{"formula": "NiAuBa2Sb2", "sg": "P-6m2", "xc": "DFT-HSE06", "elastic constant C33 [GPa]": 72.47, "elastic constant C44 [GPa]": 24.92, "Poisson's ratio (Hill)": 0.304, "isotropic aggregate VP [km s⁻¹]": 3.402, "vt (polycrystal) [km s⁻¹]": 1.806, "θD from elastic constants [K]": 193.6}
{"formula": "ZnHgSeTe", "sg": "Pmn21", "xc": "DFT-HSE06", "theoretical VBM–CBM gap [eV]": 0.50}
{"formula": "In4GaAsSb4", "sg": "R3m", "xc": "DFT-r2SCAN", "unit cell dimension a [Å]": 4.525, "c lattice constant [Å]": 55.46, "crystal density [g cm⁻³]": 5.526, "mean distance to the closest neighbouring atom [Å]": 2.744}
{"formula": "In6AsN5", "sg": "P31m", "xc": "DFT (LDA)", "atomic volume [Å^3/atom]": 16.9}